the gas-phase ion-pair formation e⁻ + MoOCl(NEt2) → MoOCl⁻ + NEt2⁺ (rearranged) + e⁻ by PBE0-D3(BJ)//ωB97X-D3(BJ) (remark: not checked against measurements; a ground state's spin is unsure) -> minimum energy thermochemically required for the reaction at 0 K 7.18 eV
Si-terminated bare CoSi<sub>2</sub>(111) surface (outermost trilayer Si-Co-Si), surface Si atom (bonded to 4 Co and 2 Si, and to N of the adsorbate; 1.3 Å below the adsorbate-free surface's top heavy atom) beside reacted NF3 (split into N (on Co and Si) and 3 × F (on Si)), coverage 0.91 per nm² by PBEsol ΔSCF on r2SCAN+rVV10 geometries (remark: its lab check passed, but had no case like this; other products may be lower) -> Si 2p3/2 binding energy (referenced to the Fermi level, calibrated to one measured line) 100.02 eV, Si 2p3/2 CLS relative to the substrate component 0.45 eV
a-Si<sub>3</sub>N<sub>4</sub> with 4.3 NH<sub>2</sub>/nm² and 4.3 NH/nm², RuO4 adsorbed on a full inhibitor layer of HCOOH (bound by HCOOH + NH2* → CHO2* + NH3; 4.3 per nm²), 1.16 nm² cell by HSE06-D3(BJ)//r2SCAN+rVV10 (remark: not checked against measurements; one patch of a glass that a learned potential made; the slab has a lower form) -> molecular adsorption energy (negative if bound) -0.51 eV
amorphous In-Zn mixed oxide with a molar In-to-Zn ratio of 5:1, In atom (with a share of the trapped electrons; neighbours O at 2.12, 2.16 and 2.19 Å; nearest metal Zn at 2.78 Å; 2.99 Å from the defect) at interstitial H (charge -1; as a hydroxyl; nearest metals Zn at 2.5 Å, In at 2.6 Å, In at 2.8 Å, In at 2.9 Å and In at 2.9 Å) by DFT-r2SCAN (remark: a learned potential made the glass; it may ionize in a larger cell; metals trap two of the electrons, and in HSE06 such forms are almost never as stable as charge +1; includes a lasting rearrangement of the glass) -> sphere-projected s population difference for the same atom (defective minus defect-free) 0.15
α-cristobalite SiO<sub>2</sub>(101) surface with 4.9 single silanol groups per nm², C atom (in C3H7Cl3MoO; bonded to 3 H and C; one of 2 alike) of the adsorbed product of the step O-MoCl4* + iPrOH → O-MoCl3(OiPr)* + HCl (earlier: MoCl5 binds at O-H and loses Cl as HCl), coverage 0.61 per nm² by HSE06 ΔSCF on r2SCAN+rVV10 geometries (remark: its lab check passed, but had no case like this; the product may have lower forms) -> C 1s core-level binding energy (CLBE, from the surface's pre-adsorption vacuum level, aligned to one measured peak) 290.46 eV
elementary step CC(O)CC(CF<sub>3</sub>)O* + * → CC(O)CC(CF<sub>2</sub>)O* + F* on θ-CuAl<sub>2</sub>(001) with Al termination by rev-vdW-DF2 (remark: the surface itself rearranges) -> r(C···F) of the scissile bond in the transition structure 1.58 angstrom, TS imaginary mode frequency with a frozen slab (absolute value) 198 cm-1, net adsorbate charge at the transition state from Bader analysis -4.09 e, ZPE(TS) − ZPE(reactant state) -0.04 eV
amorphous In-Zn oxide (In:Zn = 1:1), O atom (bonded to 3 In and 1 Zn; 3.80 Å from the defect) at interstitial H (charge +1; as a hydroxyl; nearest metals Zn at 2.4 Å, Zn at 2.6 Å, In at 2.6 Å, In at 2.8 Å and In at 3.0 Å) by HSE06 on r2SCAN geometries (remark: such values missed their lab check; a learned potential made the glass) -> ¹⁷O NMR quadrupolar coupling parameter C_Q -1.59 MHz
H-covered Si(001)-2×1, reaction Si2H6(g) + H* → Si2H5* + H2(g) (exchange with a surface group; the molecule's Si atom gives one of its own H atoms to the leaving group, and takes the surface's) at a surface Ge atom next to Ge, 2.36 nm² cell by transition-state theory on r2SCAN+rVV10 (remark: not checked against measurements) -> lg(r/s⁻¹) per free surface site, gas → TS, 1 Torr, 400 °C -10.3, lg(r/s⁻¹) per free surface site, gas → TS, 1 Torr, 600 °C -7.0, lg(r/s⁻¹) per free surface site, gas → TS, 1 Torr, 800 °C -4.9, lg(r/s⁻¹) per free surface site, gas → TS, 1 Torr, 1000 °C -3.5, log10 of the rate constant in s⁻¹ from the adsorbed state at 400 °C -1.9, log10 of the rate constant in s⁻¹ from the adsorbed state at 600 °C 1.7
C54 TiSi2(001) / Si-terminated fluorite NiSi2(111) junction, listed from the bottom up, matched at 7:12 surface cells, strained by up to 2.5%, each crystal's close-packed rows turned from the last one's by 18°, with a the shortest axis and c the longest by RPBE (remark: the same calculation in r2SCAN missed its lab check; an idealized interface) -> W<sub>ad</sub> (NiSi<sub>2</sub> on TiSi<sub>2</sub>) 1.55 J/m^2
gas-phase reaction Hf(NMe2)3(NiPr2) → HfH(NMe2)3 + iPrN=CMe2 by transition-state theory on ωB97M-V//PBE0-D3(BJ) (remark: not checked against measurements; the saddle lies below the separated products) -> log10 k<sub>uni</sub> (s⁻¹) in the high-pressure limit at 200 °C -4.5, log10 k<sub>uni</sub> (s⁻¹) in the high-pressure limit at 300 °C -1.4, log10 k<sub>uni</sub> (s⁻¹) in the high-pressure limit at 400 °C 0.7
gas-phase dissociative ionization e⁻ + GeHMe3 → GeHMe2⁺ + CH3 + 2 e⁻ by PBE0-D3(BJ)//ωB97X-D3(BJ) (remark: not checked against measurements) -> minimum energy thermochemically required for the reaction at 0 K 10.05 eV
formation of cyclo[C(CH<sub>2</sub>CH<sub>3</sub>)CH<sub>2</sub>CH<sub>2</sub>CHCH]* and H* from cyclo[C(CH<sub>2</sub>CH<sub>3</sub>)CH<sub>2</sub>CH<sub>2</sub>CH<sub>2</sub>CH]* on the Ir(111) facet by harmonic transition-state theory on RPBE//rev-vdW-DF2 (remark: the reactant is unbound in this method, so this means little) -> 200 °C forward rate constant, log10(k/s⁻¹) 8.7, 300 °C forward rate constant, log10(k/s⁻¹) 9.5, 400 °C forward rate constant, log10(k/s⁻¹) 10.1
Li2PtGa (F-43m) by r2SCAN + SOC + Boltzmann transport (remark: the same calculation in r2SCAN missed its lab check) -> electron mean free path at 295 K, ρλ/ρ<sub>ph</sub> 9.93 nm, λ<sub>e</sub> (current-weighted, T = 295 K) 10.6 nm
bare, unpassivated (001) surface of the C54 polymorph of TiSi<sub>2</sub>, surface Si atom (bonded to 2 Si and 3 Ti, and to O of the adsorbate; 0.1 Å above the adsorbate-free surface's top heavy atom) beside reacted N2O (split into N2 (on Ti) and O (on Si and Ti)), coverage 0.64 per nm² by PBEsol ΔSCF on r2SCAN+rVV10 geometries (remark: its lab check passed, but had no case like this; the thin slab distorts; the surface is metastable, as it has a lower form; other products may be lower) -> Si 2p3/2 binding energy (referenced to the Fermi level, calibrated to one measured line) 99.90 eV, Si 2p3/2 CLS relative to the substrate component 0.74 eV
Cl on O's site in amorphous In-Ga-Zn oxide (In:Ga:Zn = 2:1:2), at an O site originally bonded to Zn at 1.98 Å, In at 2.08 Å, In at 2.09 Å by HSE06 (relaxed in HSE06) (remark: a learned potential made the glass; not checked against measurements; one site in one model) -> ΔE for filling V_O with ½Cl<sub>2</sub> (q = 0 → +1, E<sub>F</sub> = E<sub>CBM</sub>, negative if favorable) -1.83 eV, ΔE for filling V_O with ½Cl<sub>2</sub> (q = +2 → +1, E<sub>F</sub> = E<sub>CBM</sub>, negative if favorable) -1.74 eV
monolayer GeS in the SnS structure, at +4% strain along the armchair axis with the other axis held, uniform polarization reversal at fixed lattice by DFT-PBEsol (remark: not checked against measurements) -> switching energy barrier 166.43 meV per 4-atom cell
Ru(0001) surface with a 1/4 ML p(2×2) oxygen adlayer in hcp hollow sites, surface Ru atom (bonded to O and 9 Ru, and to Si of the adsorbate; 1.2 Å below the adsorbate-free surface's top heavy atom; one of 2 alike) beside reacted Si2Cl6 (split into Cl4Si2 (on O and Ru) and 2 × Cl (on Ru)), coverage 0.99 per nm² by RPBE ΔSCF on r2SCAN+rVV10 geometries (remark: its lab check passed, but had no case like this; other products may be lower) -> Ru 3d5/2 binding energy (referenced to the Fermi level, calibrated to one measured line) 279.76 eV, Ru 3d5/2 CLS relative to the substrate component -0.23 eV
reaction chain-C6* → CCCCC* + C* on Al/Co-terminated CoAl(110), chain-C6: a chain of bare carbon atoms by r2SCAN+rVV10//rev-vdW-DF2 (remark: not checked against measurements; the slab's lower magnetic state isn't used) -> reaction energy for separately adsorbed reactants and products -0.12 eV
gaseous AcOMe⁺, doublet, cation of: methyl acetate by ωB97X-D3(BJ) -> Hirshfeld q<sub>min</sub>(CH<sub>3</sub>) 0.30 e, highest net charge on an individual CH<sub>3</sub> group from Hirshfeld population analysis 0.33 e, minimum Hirshfeld charge on a single O atom -0.03 e, maximum Hirshfeld atomic charge q<sub>max</sub>(O) 0.10 e, net Hirshfeld charge on the carbon atom carrying no hydrogen atoms 0.29 e, lowest CH<sub>3</sub> group spin population (Hirshfeld) 0.01
an adlayer of Cp on Si-terminated ZrSi2(021) (axes c < a < b), 1.53 nm² cell by r2SCAN+rVV10//rev-vdW-DF2 (remark: not checked against measurements) -> integral formation energy per adsorbate at 0.7 nm⁻², CH<sub>4</sub>(g)/H<sub>2</sub>(g) references 5.70 eV, integral formation energy per adsorbate at 1.3 nm⁻², CH<sub>4</sub>(g)/H<sub>2</sub>(g) references 5.72 eV, integral formation energy per adsorbate at 2.0 nm⁻², CH<sub>4</sub>(g)/H<sub>2</sub>(g) references 5.83 eV, integral formation energy per adsorbate at 2.6 nm⁻², CH<sub>4</sub>(g)/H<sub>2</sub>(g) references 6.04 eV, integral formation energy per adsorbate at 3.3 nm⁻², CH<sub>4</sub>(g)/H<sub>2</sub>(g) references 6.18 eV, integral formation energy per adsorbate at 3.9 nm⁻², CH<sub>4</sub>(g)/H<sub>2</sub>(g) references 6.27 eV
the gas-phase reaction Hf(N(CH3)2)4 → HfH(N(CH3)2)3 + CH3NCH2 by transition-state theory on PBE0-D3(BJ) with Lindemann falloff (remark: the same calculation in ωB97M-V missed its lab check on main-group rates; the saddle lies below the separated products) -> log10 of the rate coefficient in s⁻¹ at 300 °C with N<sub>2</sub> as bath gas at 100 Pa -4.2
2H-WSe<sub>2</sub> (monolayer, free-standing), defect: adjacent V_W + V_Se by DFT-HSE06 (remark: a charge is only barely stable) -> highest stable charge state 1 e, minimum stable charge state -2 e
anatase titanium dioxide (I4<sub>1</sub>/amd), titanium-site iron, charge 0, spin 2, about D2d symmetry, nucleus: Ti with 6 O at 1.88 to 2.01 Å, 3.04 Å from the atom with the most spin, mean of 4 alike by r2SCAN on HSE06 geometries (remark: hardly checked against measurements for such a metal; in a test radical the isotropic part was over 25% off the all-electron value) -> ⁴⁷Ti isotropic hyperfine coupling constant -0.88 MHz, ⁴⁷Ti anisotropic hyperfine coupling b (A∥ = a + 2b) -0.23 MHz
amorphous Ga-Zn oxide (Ga:Zn = 5:1), O atom (bonded to 3 Ga at 1.84 to 1.92 Å), defect-free, quenched sample 1 by r2SCAN with semicore states (remark: such values missed their lab check; a learned potential made the glass) -> ¹⁷O NMR quadrupolar coupling parameter C_Q 4.84 MHz
CaF<sub>2</sub> (calcium fluoride) (Fm-3m), defect pair of hydrogen in an interstitial position and hydrogen in an interstitial position, in its lowest form at each charge by DFT-r2SCAN (remark: the pair may not be bound; not checked against measurements) -> lowest eigenvalue of the elastic dipole tensor in charge state +2, with the Fermi level at the VBM (positive for lattice expansion) 4.3 eV, intermediate principal value of the elastic dipole tensor (positive = expansive) for charge state +2, Fermi level at the VBM 6.2 eV, highest principal component of the elastic dipole tensor, P<sub>max</sub> (charge state +2, Fermi level at the valence band maximum, positive for expansion of the host) 16.7 eV
ZnCl2 adsorbed on Rh(111) by optB88-vdW//rev-vdW-DF2 (remark: the same calculation in rev-vdW-DF2 missed its lab check on binding energies; some starts fell apart, so it may be short-lived) -> ΔG<sub>ads</sub> (harmonic approximation, 200 °C, 10 Pa) -0.75 eV, ΔG<sub>ads</sub> (harmonic approximation, 300 °C, 10 Pa) -0.52 eV, ΔG<sub>ads</sub> (harmonic approximation, 400 °C, 10 Pa) -0.29 eV
amorphous form of InGaZnO<sub>4</sub>, Ga atom (bonded to 5 O; 3.86 Å from the defect) at an O vacancy (charge +2; the missing O was bonded to 1 In and 3 Zn; nearest metals Zn at 2.0 Å, In at 2.2 Å, Zn at 2.4 Å, Zn at 2.7 Å and Zn at 3.3 Å) by DFT-r2SCAN (remark: such values missed their lab check; a learned potential made the glass; includes a lasting rearrangement of the glass) -> ⁷¹Ga QCC (C_Q) 5.8 MHz, quadrupolar asymmetry parameter η<sub>Q</sub> 0.80
Ti on Mo's site beside O on S's site in free-standing monolayer 2H-MoS2 by rev-vdW-DF2 (remark: a lower bound, as the guest's own compounds aren't counted; not checked against measurements) -> formation energy of the uncharged defect under molybdenum-rich conditions, with titanium from hexagonal close-packed titanium and oxygen from O<sub>2</sub> gas -3.22 eV, formation energy of the uncharged defect under sulfur-rich conditions, with titanium from hexagonal close-packed titanium and oxygen from O<sub>2</sub> gas -4.55 eV
cubic (B1) AlN with 2.08% cation-site Mg and 2.08% anion-site O substitution, stress-free, one quasi-random Al47MgN47O cell by DFT-r2SCAN (remark: the same calculation in r2SCAN+rVV10 missed its lab check) -> energy relative to the wurtzite phase 330.0 meV per formula unit
amorphous HfO<sub>2</sub> with 6.7 OH per 100 Å² of surface, reaction O-H* + MoCl5 → O-MoCl4* + HCl at a full inhibitor layer of 3-hexyne (bound by hexyne + H* → C6H11*; 2.5 per nm²), 1.19 nm² cell, gas at 10 Pa by transition-state theory on optB88-vdW//r2SCAN+rVV10 (remark: not checked against measurements; an unconfirmed saddle; one patch of a glass that a learned potential made; the adsorbed precursor is ionized, so this holds only at about one per cell; with estimated vibrations) -> E<sub>a</sub>(from adsorbed state, 400 °C) in the Arrhenius rate law 0.84 eV, base-10 logarithm of the unimolecular rate constant from the adsorbed state in s⁻¹ at 400 °C 5.6
an extra Mo atom in organosilicate glass (SiCOH) with CH2 as a quarter of its bridges, charge 0, mean over cells' lowest sites by DFT-r2SCAN (remark: not checked against measurements; the glass is a bond-switching model) -> formation energy in the Mo-rich limit (bulk Mo reference) 4.67 eV, solution energy relative to an isolated Mo atom -0.95 eV
aqueous oxidation of the Si-Sb bond of SiH2(OH)-SbH2 (a cluster model of antimony-doped silicon) by H2O2, 3 further explicit waters, etchant at 1 mol/L, multistep oxidation by DLPNO-CCSD(T)/CBS//B3LYP-D4 plus ωB97M-V/SMD solvation (remark: this method missed its lab check) -> Gibbs free energy barrier at 25 °C (largest rise from the reactants or any preceding minimum) 88.0 kJ/mol, decadic logarithm of the Eyring–Polanyi rate per bond in s⁻¹ at 25 °C with etchant at 1 mol dm⁻³ -2.6